DFT results

Hf₂TiC₂ (C2/m, no. 12) | r²SCAN | compression modulus 187 GPa
Sc5Sb4S (I4/mmm) | r²SCAN | volume per atom 24.0 Å^3/atom
(101) MgCdGe₂As₄ surface (I4̄, no. 82) | r2SCAN+rVV10 | γ_surf 0.85 J m⁻²
BiCuPtS₂ (Cmc2₁, no. 36) | r²SCAN | magnetic moment per atom 0.00 μB per atom
ordered Hf₀.₅Ti₀.₅N (R3̄m, no. 166), Mnᵢ center | PBEsol | Eb of one added Mn atom -5.13 eV | change in cell volume induced by one extra manganese atom 17.0 Å³ | change in total cell magnetisation on addition of one manganese atom 0.00 Bohr magnetons
Li₂InAlS₄ (I4̄, no. 82) | r2SCAN+rVV10 | volume per atom 21.0 Å^3/atom
(100) LiHfNi₄ surface (F4̄3m, no. 216) | BEEF-vdW, on RPBE's structures | ΔE_ads of H* (DFT, BEEF-vdW) -0.59 eV | ΔE_ads of Cl* (DFT, BEEF-vdW) -1.99 eV | E_ads(H) − E_ads(Cl) (BEEF-vdW) 1.40 eV
BiCuOSe (P4/nmm) | r²SCAN | magnetic moment per atom 0.00 μB per atom
ZrMoC₂ (R3̄m, no. 166) | r²SCAN | calculated bandgap 0.00 eV
layered LiCrO2 (R-3m) | r2SCAN+U | magnetic moment per atom 0.00 μB per atom
stannite-type Cu₂HgSnTe₄ | PBEsol | volume per atom 29.5 Å^3/atom
Mg₄ZrTi₅O₁₆ (Cm, no. 8) | r2SCANh | formation enthalpy -3.26 eV atom⁻¹